Calculated properties

We ran ωB97M-V//ωB97X-D3(BJ) on the gas-phase ion-pair formation e⁻ + MoCp2H2 → MoCp2H⁺ + H⁻ + e⁻ (remark: not checked against measurements) and found that its thermochemical threshold at 0 K is 8.03 eV.

When gaseous NiCl (name: nickel monochloride) is calculated with CCSD(T)//ωB97X-D3(BJ) (remark: not checked against measurements; a ground state's spin is unsure), the adiabatic electron affinity is 1.40 eV.